First-principles data

## 2D PbSnTe₂ (SnS prototype), top Sn+Te, bottom Pb+Te, zero polar displacement, clamped to the polar-phase cell
r2SCAN results
remark: not checked against measurements
relative energy (polar phase set to zero): 14.72 meV per 4-atom cell

## Janus monolayer Ge₂SSe of SnS type with Ge–S in the top sublayer and Ge–Se in the bottom sublayer, in a form that is relaxed from a start with the two planes slid opposite ways, and the metals close together between the chalcogens, on the polar form's lattice
r2SCAN results
remark: not checked against measurements; the gap closes away from the polar form, so it's sensitive to the k-mesh
relative energy (polar phase set to zero): 8.43 meV per 4-atom cell